DFT results

r²SCAN + spin-orbit coupling run on C5H8N4O4 (Cc) finished: spin splitting of the valence band = 0.00 meV, spin splitting of the conduction band = 0.00 meV
r²SCAN + spin-orbit coupling run on GeAsP (P1) finished: spin splitting of the valence band = 21 meV, spin splitting of the conduction band = 16 meV
r²SCAN + spin-orbit coupling run on C23H30O9 (P1, triclinic) finished: spin splitting of the valence band = 0.00 meV, spin splitting of the conduction band = 0.00 meV
r²SCAN + spin-orbit coupling run on C8H10K2N2Zn (C2/c) finished: spin splitting of the valence band = 0.00 meV, valence-band linear Rashba/Dresselhaus spin-splitting coefficient = 0.00 eV Å, spin splitting of the conduction band = 0.00 meV, k-linear conduction-band spin-splitting coefficient = 0.00 eV Å
r²SCAN + spin-orbit coupling run on Ag2SiSe3 (Cc, monoclinic) finished: spin splitting of the valence band = 17 meV, spin splitting of the conduction band = 0.00 meV, k-linear conduction-band spin-splitting coefficient = 0.15 eV Å
r²SCAN + spin-orbit coupling run on IBr (Cmcm) finished: spin splitting of the valence band = 0.00 meV, valence-band linear Rashba/Dresselhaus spin-splitting coefficient = 0.00 eV Å, spin splitting of the conduction band = 0.00 meV, k-linear conduction-band spin-splitting coefficient = 0.00 eV Å
r²SCAN + spin-orbit coupling run on Rb2SrSn2Te4 (C2/m) finished: spin splitting of the valence band = 0.00 meV, valence-band linear Rashba/Dresselhaus spin-splitting coefficient = 0.00 eV Å, spin splitting of the conduction band = 0.00 meV, k-linear conduction-band spin-splitting coefficient = 0.00 eV Å
r²SCAN + spin-orbit coupling run on KGaMo2O8 (potassium gallium molybdenum oxide) (C2/c, monoclinic) finished: spin splitting of the valence band = 0.00 meV, valence-band linear Rashba/Dresselhaus spin-splitting coefficient = 0.00 eV Å, spin splitting of the conduction band = 0.00 meV, k-linear conduction-band spin-splitting coefficient = 0.00 eV Å
r²SCAN + spin-orbit coupling run on C14H20Cl4N2O4U (P-1, triclinic) finished: spin splitting of the valence band = 0.00 meV, valence-band linear Rashba/Dresselhaus spin-splitting coefficient = 0.00 eV Å, spin splitting of the conduction band = 0.00 meV, k-linear conduction-band spin-splitting coefficient = 0.00 eV Å
r²SCAN + spin-orbit coupling run on MgTeO4 (Cmmm, orthorhombic) finished: spin splitting of the valence band = 0.00 meV, valence-band linear Rashba/Dresselhaus spin-splitting coefficient = 0.00 eV Å, spin splitting of the conduction band = 0.00 meV, k-linear conduction-band spin-splitting coefficient = 0.00 eV Å
r²SCAN + spin-orbit coupling run on GeO2 (I-42d) finished: spin splitting of the valence band = 0.00 meV, spin splitting of the conduction band = 0.00 meV
r²SCAN + spin-orbit coupling run on Rb2Ba2US6 (rubidium barium uranium sulfide) (C2/m, monoclinic) finished: spin splitting of the valence band = 0.00 meV, valence-band linear Rashba/Dresselhaus spin-splitting coefficient = 0.00 eV Å, spin splitting of the conduction band = 0.00 meV, k-linear conduction-band spin-splitting coefficient = 0.00 eV Å
r²SCAN + spin-orbit coupling run on GeBrCl (P-1, triclinic) finished: spin splitting of the valence band = 0.00 meV, valence-band linear Rashba/Dresselhaus spin-splitting coefficient = 0.00 eV Å, spin splitting of the conduction band = 0.00 meV, k-linear conduction-band spin-splitting coefficient = 0.00 eV Å
r²SCAN + spin-orbit coupling run on C15H14N2O4 (C2/c, monoclinic) finished: spin splitting of the valence band = 0.00 meV, valence-band linear Rashba/Dresselhaus spin-splitting coefficient = 0.00 eV Å, spin splitting of the conduction band = 0.00 meV, k-linear conduction-band spin-splitting coefficient = 0.00 eV Å
r²SCAN + spin-orbit coupling run on bismuth scandate (BiScO3) (R3m, rhombohedral) finished: spin splitting of the valence band = 0.00 meV, spin splitting of the conduction band = 57 meV, k-linear conduction-band spin-splitting coefficient = 0.57 eV Å
r²SCAN + spin-orbit coupling run on SrHf(PO4)2 (C2/m) finished: spin splitting of the valence band = 0.00 meV, valence-band linear Rashba/Dresselhaus spin-splitting coefficient = 0.00 eV Å, spin splitting of the conduction band = 0.00 meV, k-linear conduction-band spin-splitting coefficient = 0.00 eV Å
r²SCAN + spin-orbit coupling run on Cs2GeI2Cl4 (I4/mmm, tetragonal) finished: spin splitting of the valence band = 0.00 meV, valence-band linear Rashba/Dresselhaus spin-splitting coefficient = 0.00 eV Å, spin splitting of the conduction band = 0.00 meV, k-linear conduction-band spin-splitting coefficient = 0.00 eV Å
r²SCAN + spin-orbit coupling run on YInGa2Br6 (yttrium indium gallium bromide) (R3, rhombohedral) finished: spin splitting of the valence band = 7 meV, valence-band linear Rashba/Dresselhaus spin-splitting coefficient = 0.14 eV Å, spin splitting of the conduction band = 31 meV, k-linear conduction-band spin-splitting coefficient = 0.21 eV Å
r²SCAN + spin-orbit coupling run on Cs2ScInBr6 (cesium scandium indium bromide) (R-3, rhombohedral) finished: spin splitting of the valence band = 0.00 meV, valence-band linear Rashba/Dresselhaus spin-splitting coefficient = 0.00 eV Å, spin splitting of the conduction band = 0.00 meV, k-linear conduction-band spin-splitting coefficient = 0.00 eV Å
r²SCAN + spin-orbit coupling run on AlRbP2O7 (P-1, triclinic) finished: spin splitting of the valence band = 0.00 meV, valence-band linear Rashba/Dresselhaus spin-splitting coefficient = 0.00 eV Å, spin splitting of the conduction band = 0.00 meV, k-linear conduction-band spin-splitting coefficient = 0.00 eV Å
r²SCAN + spin-orbit coupling run on Sr3InP3 (strontium indium phosphide) (Pnma, orthorhombic) finished: spin splitting of the valence band = 0.00 meV, valence-band linear Rashba/Dresselhaus spin-splitting coefficient = 0.00 eV Å, spin splitting of the conduction band = 0.00 meV, k-linear conduction-band spin-splitting coefficient = 0.00 eV Å
r²SCAN + spin-orbit coupling run on Bi3SbO7 (P-1, triclinic) finished: spin splitting of the valence band = 0.00 meV, valence-band linear Rashba/Dresselhaus spin-splitting coefficient = 0.00 eV Å, spin splitting of the conduction band = 0.00 meV, k-linear conduction-band spin-splitting coefficient = 0.00 eV Å
r²SCAN + spin-orbit coupling run on SnK2SbH (P2_1/m, monoclinic) finished: spin splitting of the valence band = 0.00 meV, valence-band linear Rashba/Dresselhaus spin-splitting coefficient = 0.00 eV Å, spin splitting of the conduction band = 0.00 meV, k-linear conduction-band spin-splitting coefficient = 0.00 eV Å
r²SCAN + spin-orbit coupling run on TlCaScCl6 (P-31c) finished: spin splitting of the valence band = 0.00 meV, valence-band linear Rashba/Dresselhaus spin-splitting coefficient = 0.00 eV Å, spin splitting of the conduction band = 0.00 meV, k-linear conduction-band spin-splitting coefficient = 0.00 eV Å